We ran r²SCAN on non-crystalline Ga0.23Ge0.28Te0.27Se0.22 (remark: a learned potential made the glass) and found that its static relative permittivity εr is 18.3.

We ran r²SCAN on amorphous Sb42Ge23Te35 (remark: a learned potential made the glass) and found that its static relative permittivity εr is 37.0.

We ran r²SCAN on amorphous Sb20Si16Se64 (remark: a learned potential made the glass) and found that its static relative permittivity εr is 14.7.

We ran r²SCAN on amorphous Ta88La12 oxide (remark: a learned potential made the glass) and found that its static relative permittivity εr is 17.9.